r²SCAN gives Ti2As in P31m an average DOS within approximately ±0.4 eV of the Fermi level of 0.943 states/eV per atom.
r²SCAN gives V12Al3Sn in Fm-3 an average DOS within approximately ±0.4 eV of the Fermi level of 1.322 states/eV per atom.
GGA-PBEsol predicts that the Ge_{Sn}^{0} defect in SnGe7 in Imm2 (32-atom simulation cell) has an average DOS within approximately ±0.4 eV of the Fermi level of 0.082 states/eV per atom.
SOGGA11 gives Ba2Mg4Sn3Ge in C222 an average DOS within approximately ±0.4 eV of the Fermi level of 0.292 states/eV per atom.
r²SCAN+rVV10 predicts that the Ag_{Nb} defect in L12 NbRu3 in Pm-3m (1/8 substitution) has an average DOS within approximately ±0.4 eV of the Fermi level of 1.069 states/eV per atom.
AM05 predicts that Au3Ag8 in C2/m has an average DOS within approximately ±0.4 eV of the Fermi level of 0.258 states/eV per atom.
HSE gives Ti6C2NO3 in C2/m an average DOS within approximately ±0.4 eV of the Fermi level of 0.312 states/eV per atom.
r²SCAN+rVV10 predicts that Ti4CuBi2 in C2/c has an average DOS within approximately ±0.4 eV of the Fermi level of 1.139 states/eV per atom.
r²SCAN predicts that P substituting for N in Zr5Ge3N in P63/mcm (1 in 4) has an average DOS within approximately ±0.4 eV of the Fermi level of 0.426 states/eV per atom.
GGA-PBEsol gives the Pd_{Au} defect in Ca2PtAu in P4/mmm (1/8 substitution) an average DOS within approximately ±0.4 eV of the Fermi level of 0.407 states/eV per atom.
r²SCAN+D3(BJ) predicts that NbWS2Te2 in Cm has an average DOS within approximately ±0.4 eV of the Fermi level of 0.505 states/eV per atom.
r²SCAN gives a neutral Na vacancy in Na2Fe2OSe2 in I4/mmm (35-atom cell) an average DOS within approximately ±0.4 eV of the Fermi level of 0.364 states/eV per atom, a spin polarisation in the vicinity of the Fermi level of -66.93 %, a net magnetic moment of the simulation cell (spin only) of 41 μB and a maximum local spin moment of 3.574 μB.
LDA gives the Cl_{S} defect (next to 3 Al and 1 Zn) in ZnAl5S8 in F-43m (1/32 substitution) (remark: doubtful) an average DOS within approximately ±0.4 eV of the Fermi level of 0.160 states/eV per atom.
WC predicts that Rh4ZnGe2 in P4/mmm has an average DOS within approximately ±0.4 eV of the Fermi level of 0.370 states/eV per atom.
MS1 predicts that a neutral Se vacancy (site 3 of 3) in La8Ge3Se5 in R-3m (32-atom cell) has an average DOS within approximately ±0.4 eV of the Fermi level of 0.398 states/eV per atom.
HSE gives the Se_{Te} defect in Y4As3Te in P63/mmc (1/6 substitution) an average DOS within approximately ±0.4 eV of the Fermi level of 0.215 states/eV per atom.